First-principles data

At the SevenNet-0 (machine-learned potential) level, LuTaS4 (P-4m2) shows a bulk modulus of 111 GPa. According to r2SCAN+D3(BJ), InAlSb2 (P3m1) has a bulk modulus of 51 GPa. At the rigid-ion Morse (force field) level, Sr₂BaO₃ (P3̄m1) shows a bulk modulus of 69 GPa. At the MACE-MPA-0 (machine-learned potential) level, NiCo₄Si₁₀ (Immm) shows a bulk modulus of 192 GPa. According to MACE-MPA-0 (machine-learned potential), PtCo₃Si₄ (R3) has a bulk modulus of 229 GPa. At the GGA-PBEsol level, SnSi₅C₆ (P31m) shows a bulk modulus of 206 GPa. According to SevenNet-l3i5 (machine-learned potential), Al₂Nb₃Ti₃C₄ (P3m1) has a bulk modulus of 180 GPa. According to EAM (force field), Fe3CoNi2 (P3m1) has a bulk modulus of 138 GPa.